Calculated properties

oxygen-deficient ferroelectric o-phase HfO2 (Pca2_1), uncompensated, O-site vacancy fraction 1.56% ((111) film, ε_biaxial = +2%, Hf32O63 per cell) was studied in r2SCAN+rVV10, where its density equals 10.314 g/cm³ and its effective polar phonon frequency equals 291 cm-1.

Within r2SCAN+rVV10, O-deficient, Zn-doped monoclinic Hf0.5Zr0.5O2 (P21/c), 6.25% of cation sites holding Zn and 3.12% of O sites empty for charge neutrality (relaxed lattice parameters and positions (zero stress), one Hf15Zr15Zn2O62 SQS, no configurational averaging) is found to have a density of 7.757 g/cm³ and an effective polar phonon frequency of 345 cm-1.